Computed values

| crystal | space group | method | remark | result |
|---|---|---|---|---|
| NbSe₂(0001) covered by Y₂C(0001) | - | r²SCAN+rVV10 | - | interfacial work of separation 2.88 J/m²; minimum atom–atom distance between film and substrate 2.73 Å; Φ(Y₂C) − Φ(NbSe₂) -1.78 eV |
| CdCl2 on MgPSe3 | - | r²SCAN+rVV10 with HSE06 band edges | this method failed a lab check: barrier for holes | valence band offset of MgPSe₃ with respect to CdCl₂ 2.36 eV |
| PtSSe/SnSb₂Te₄ bilayer | - | r²SCAN+rVV10 with HSE06 band edges | this method failed a lab check: barrier for holes | valence band offset of SnSb₂Te₄ with respect to PtSSe 0.880 eV |
| interface of InₓGa₁₋ₓAs (x = 0.625) with InₓAl₁₋ₓAs (x = 0.625), coherently strained to (001)-oriented In₀.₅Al₀.₅As | - | HSE06+SOC | - | conduction band offset of In₀.₆₂₅Al₀.₃₇₅As with respect to In₀.₆₂₅Ga₀.₃₇₅As 0.427 eV; valence band offset of In₀.₆₂₅Ga₀.₃₇₅As with respect to In₀.₆₂₅Al₀.₃₇₅As 0.185 eV; calculated energy gap of In₀.₆₂₅Ga₀.₃₇₅As 0.540 eV; calculated energy gap of In₀.₆₂₅Al₀.₃₇₅As 1.15 eV |
| P42/mnm IrO2(100) on Fd-3m La2Zr2O7(110) | - | r²SCAN+rVV10 | this method failed a lab check: work of separation | interfacial work of separation 1.22 J/m² |
| film of HfW₂(110) on Cs₂ZrCl₆(110) | - | r²SCAN+rVV10 with HSE06 band edges | this method failed a lab check: a barrier's change between two metals on one substrate | electron barrier height 0.403 eV; hole barrier height 4.52 eV |
| Y₂Pb₂O₇ | Fd3̄m, cubic | r2SCAN | - | K0 158 GPa |
| InSb(111)A/SnSe(100) [Pnma] | - | r²SCAN+rVV10 with HSE06 band edges | - | valence band offset of InSb with respect to SnSe 0.496 eV |
| Al on SiGe(001) | - | r2SCAN | - | interface energy 0.924 J/m² |
| Sc deposited on Si(110) | - | r2SCAN | - | interface energy -2.18 J/m² |
| Mg(OH)2 on BiITe | - | r²SCAN+rVV10 with HSE06 band edges | - | conduction band offset of Mg(OH)₂ with respect to BiITe 3.60 eV |
| TiS₃(001) covered by Rh(111) | - | r²SCAN+rVV10 | - | minimum atom–atom distance between film and substrate 2.29 Å; interfacial dipole energy 0.218 eV |
| C2/m TaSb2(001) on P63mc CdS(10-10) | - | r²SCAN+rVV10 with HSE06 band edges | this method failed a lab check: a barrier's change between two metals on one substrate | electron barrier height -0.0353 eV; hole barrier height 2.23 eV |
| P4/mmm CoPt(001) on Pnma NdScO3(100) | - | r²SCAN+rVV10 with HSE06 band edges | this method failed a lab check: a barrier's change between two metals on one substrate; 4f levels left out | electron barrier height 2.33 eV; hole barrier height 3.79 eV |
| amorphous La0.7Ta0.3O1.8 on 4H-SiC | - | r²SCAN with hybrid band edges | a learned potential made the glass | ΔEv (barrier for holes) 2.10 eV |
| IrGe(001) covered by ScSb(100) | - | r²SCAN+rVV10 | - | interfacial work of separation 1.53 J/m²; minimum atom–atom distance between film and substrate 2.63 Å; Φ(ScSb) − Φ(IrGe) -0.419 eV |
| Pm-3m YB6(111) on R-3m Al4C3(0001) | - | r²SCAN+rVV10 with HSE06 band edges | this method failed a lab check: a barrier's change between two metals on one substrate | electron barrier height 0.675 eV; hole barrier height 1.47 eV |
| Pnna BiTaO4(010) on P21/m HfS3(001) | - | r²SCAN+rVV10 with HSE06 band edges | - | valence band offset of BiTaO₄ with respect to HfS₃ 0.715 eV; conduction band offset of BiTaO₄ with respect to HfS₃ 2.99 eV |
| GaSiO₃ | P3̄1m, trigonal | an estimate of the branch point (r²SCAN) | - | EBP − E_VBM 2.43 eV |
| interface between Au(111) and Ti-ended CaTiO₃(010) (orthorhombic perovskite structure) | - | r²SCAN+rVV10 with HSE06 band edges | - | electron barrier height 0.895 eV |
| film of NiSi(001) on CaMg₂As₂(101̄1) | - | r²SCAN+rVV10 with HSE06 band edges | this method failed a lab check: a barrier's change between two metals on one substrate | electron barrier height 0.898 eV; hole barrier height 0.944 eV |
| bilayer YOCl | - | r²SCAN+rVV10 | - | work of adhesion 0.205 J/m²; interlayer sliding stiffness 10.1 GPa/nm; vdW gap between facing atomic planes 3.00 Å |
| amorphous Hf2Sc2O7 on 4H-SiC | - | r2SCAN | a learned potential made the glass | density of the insulating layer 6.48 g/cm3; high-frequency dielectric constant of the insulator 4.06 |
| DyCl₃(010) covered by InP(110) | - | r²SCAN+rVV10 | - | interfacial work of separation 0.183 J/m²; minimum atom–atom distance between film and substrate 3.45 Å; interfacial dipole energy 0.198 eV |